Simulation summary

Q: What does revPBE give for the (11-20) surface of MgHgZnS3 (P3m1) (6.0 Å film)?
A: The electron affinity is 3.8 eV.

Task: estimate the DFT-PBEsol result for the (11-20) surface of Sn2Si3C4Ge (R3m) (3.4 Å film).
Answer: electron affinity 4.0 eV

As measured, SiO2 (amorphous) has an electron affinity of 0.9 eV (298 K).
Q: What does hybrid DFT (HSE06) give for a (001) slab of stishovite (silica) (P4_2/mnm) (6.7 Å film)?
A: The electron affinity is 3.7 eV.

Task: estimate the DFT (r2SCAN) result for a sheet of SnPtSe4.
Answer: electron affinity 4.7 eV

Q: What does PBE+rVV10L give for a (11-20) slab of InAlPAs (R3m) (6.1 Å film)?
A: The electron affinity is 4.9 eV.

Task: estimate the rSCAN result for a sheet of WSSe (remark: doubtful).
Answer: electron affinity 4.1 eV

Task: estimate the HSE06@PBE result for a sheet of Mo3SSe3Te2 (remark: doubtful).
Answer: electron affinity 3.2 eV

Task: estimate the DFT (r2SCAN) result for a sheet of In2SeS (P-3m1) (2 layers).
Answer: electron affinity 4.6 eV

Q: What does HSE03 give for a (100) slab of Sc5InN6 (C2/m) (14.3 Å film)?
A: The electron affinity is 2.8 eV.

Q: What does HSE06@PBE give for a nanosheet of Hf4ZrSe10 (C2/m) (1 layer)?
A: The electron affinity is 4.6 eV.

Q: What does DFT (LDA) give for a thin (100)-oriented layer of gallium oxide (about 12 Å thick, with Al for the outermost Ga)?
A: The electron affinity is 4.3 eV.

Task: estimate the DFT-PBEsol result for a (001) slab of cotunnite-type barium iodide (15.9 Å film).
Answer: electron affinity 2.9 eV